Calculated properties

hybrid DFT (HSE06) gives Mo on Al's site in wurtzite AlN (space group P63mc) (charge +2, spin 1/2, about Cs symmetry) a net unpaired spin on all aluminum atoms combined of 0.07 electrons, a net unpaired spin on all molybdenum atoms combined of 0.76 electrons and a net unpaired spin on all nitrogen atoms combined of 0.17 electrons. hybrid DFT (HSE06) predicts that a Zn–vacancy defect pair (Zn_Al–Vac_Al) in sapphire (Al₂O₃) (charge -2, spin 1, about C1 symmetry) has a net unpaired spin on all aluminum atoms combined of -0.02 electrons, a net unpaired spin on all oxygen atoms combined of 2.00 electrons and a net unpaired spin on all zinc atoms combined of 0.02 electrons.